Compound; Case; Method; Remark; Result
α-cristobalite SiO2(101) with a single-silanol density of 4.9 nm⁻²; band of the O-H stretch of hydrogen-bonded OH bonded to Si (one mode per cell) at the reacting site after the step O-H* + Hf(NEt2)4 → O-Hf(NEt2)3* + HNEt2, lateral cell size 1.6 nm²; DFT (PBEsol); "not checked against measurements; the product may have lower forms; rough, from few k-points"; infrared band strength per cell, summed over the two in-plane axes 2500 km/mol
clean, 2×1-reconstructed (001) face of silicon; band of the bend of SiH bonded to three Si (2 modes per cell) at the reacting site after the step SnH4(g) → SnH3* + H* (at neighbouring atoms of two dimers in one row (bare Si and bare Ge)), lateral cell size 2.4 nm²; DFT (PBEsol); "not checked against measurements; the product may have lower forms"; IR intensity per cell from the dynamic dipole normal to the surface 0.1 km/mol
β-Si3N4(0001) with 6.0 NH2 and 6.0 NH per nm²; band of the scissor of NH2 bonded to Si (3 modes per cell) at the reacting site after the step N-H* + HfBr4 → N-HfBr3* + HBr, 1.5 nm² cell; DFT (PBEsol); "not checked against measurements; the product may have lower forms; rough, from few k-points"; infrared band strength per cell, summed over the two in-plane axes 76 km/mol